SnB2ZrS3O3 (space group P1), on the lattice of PbB2ZrS3O3
functional: HSE06
computed lowest direct band-gap energy E_dir: 3.029 eV

orthorhombic Ag3NbSe2Te2 (space group Cmm2, #35)
functional: DD-r2SCANH
computed lowest direct band-gap energy E_dir: 2.497 eV

wolframite-type gallium tantalate
functional: B3LYP
computed lowest direct band-gap energy E_dir: 5.587 eV

trigonal BSF (space group P3m1, #156), with the lattice vectors of BSeF
functional: LDA
computed lowest direct band-gap energy E_dir: 3.849 eV

tetragonal InAl2NP2 (space group I-4m2, #119), under +1.5% shear between [100] and [001]
functional: HSE06
computed lowest direct band-gap energy E_dir: 1.057 eV

rhombohedral PbZn4SeTe4 (space group R3m, #160)
functional: AM05
computed lowest direct band-gap energy E_dir: 0.560 eV

tetragonal In7P2As2Sb3 (space group I-4m2, #119)
functional: LC-ωPBE+SOC
computed lowest direct band-gap energy E_dir: 4.290 eV

monoclinic YAgSn2S4 (space group P2/m, #10), +2% uniaxial strain parallel to [001]
functional: HSE06
computed lowest direct band-gap energy E_dir: 1.412 eV

rhombohedral RbScIn2I6 (space group R3, #146), with the lattice vectors of RbYIn2I6
functional: HISS+SOC
computed lowest direct band-gap energy E_dir: 3.058 eV

LiBiS2 (space group R-3m), +1.5% biaxial strain in the (0001) plane
functional: r2SCAN
computed lowest direct band-gap energy E_dir: 1.666 eV

tetragonal YInGa2N4 (space group I-4, #82)
functional: vdW-DF-cx
computed lowest direct band-gap energy E_dir: 1.554 eV

orthorhombic BeHg2S3 (space group Imm2, #44)
functional: GLLB-SC
computed lowest direct band-gap energy E_dir: 1.454 eV

RbCu3Se2 (space group P-3m1)
functional: evGW@r2SCAN
computed lowest direct band-gap energy E_dir: 2.421 eV

tetragonal K2HgSiSe4 (space group I-42m, #121), +2.4% strain along the [001] axis, no transverse cell relaxation
functional: M11
computed lowest direct band-gap energy E_dir: 6.914 eV

monoclinic BeMg3Te4 (space group Cm, #8), -0.5% uniaxial strain parallel to [010]
functional: CAM-B3LYP
computed lowest direct band-gap energy E_dir: 5.936 eV

NbOsSb (space group F-43m)
functional: PBEsol
computed lowest direct band-gap energy E_dir: 1.511 eV